Calculated properties

We ran RPBE on FeCuNi2 (P2/m) and found that its net spin moment is 1.0 μ_B/atom. We ran PBEsol on AgCuNiSn (Pm, No. 6) and found that its lattice parameter along the a axis is 4.976 Å, its unit-cell edge length b is 4.355 Å, its lattice parameter c is 5.466 Å, its calculated density is 9.779 g/cm^3, its nearest-neighbor distance averaged over all atoms is 2.648 Å and its lattice parameter β (conventional cell) is 90.92 deg.